Computed values

[r2SCAN+rVV10] monoclinic Sr4Cu2O7(100) slab (P21/c): valence band maximum below the vacuum level = 3.54 eV
[r2SCAN] orthorhombic Ca2InPN4(110) slab (Pmn21): surface formation energy = 0.80 J/m^2
[r2SCAN+rVV10] triclinic Pd13Ge2 (P-1): atomic volume = 14.7 A^3/atom
[Boltzmann equation in the hybrid HSE06] YbTe (Fm-3m): relative coherence contribution to the lattice thermal conductivity at 300 K (BTE, HSE06) = 0.55 %, highest-to-lowest directional ratio of lattice thermal conductivity κl at 300 K obtained by solving the BTE with HSE06 = 1.00, smallest eigenvalue of the HSE06 κl tensor at 300 K = 7.00 W/(m K), mode-averaged relative phonon linewidth ⟨Γ/ω⟩ (HSE06 + BTE, 300 K) = 1.00 %, orientationally averaged κph at T = 300 K from the BTE with HSE06 force constants = 6.97 W/(m K) [expt.: thermal conductivity = 2.01 W/(m K) (300 K, lattice part, approximate)]
[HSE06] chalcopyrite CdSnP2 (I-42d): calculated energy gap = 1.20 eV [expt.: band gap = 1.2 eV]
[r2SCAN] trigonal Ge5Te6 (P-31c): compression modulus = 24 GPa
[r2SCAN+rVV10] V5GaC2 (P63/mmc), (0001) surface: surface formation energy = 2.88 J/m^2
[r2SCAN] monoclinic Cu2Ga2Se3S(101) slab (C2): surface formation energy = 0.50 J/m^2
[r2SCAN+rVV10] AgMg2GaSe4 (Pmn21), temperature: 300: maximum directional lattice thermal conductivity at 300 K from the Boltzmann transport equation with r2SCAN = 1.99 W/(m K), isotopically pure average lattice thermal conductivity at 300 K (r2SCAN, BTE) = 1.86 W/(m K), relative weight of four-phonon processes in the scattering of heat-conducting phonons at 300 K (r2SCAN Boltzmann transport) = 22.4 %, Λ50 at 300 K (phonon BTE, r2SCAN) = 59.6 nm, lattice thermal conductivity κa at 300 K from r2SCAN BTE calculations = 1.84 W/(m K), b-axis κl at T = 300 K obtained by solving the BTE with the r²SCAN functional = 1.65 W/(m K)
[r2SCAN+rVV10] rhombohedral ordered Ge0.75Si0.25Te (R3m): ΔHf = 0.03 eV per atom
[r2SCAN] orthorhombic ordered Hg0.25Zn0.75S (Pmn21): net spin moment = 0.00 μB/atom
[r2SCAN] Ca3ScPd4 (Pmmm), spin-orbit: if heavy: r2SCAN resistivity of a square wire of width 8 nm at 300 K, including any spin-orbit correction = 17.1 μΩ cm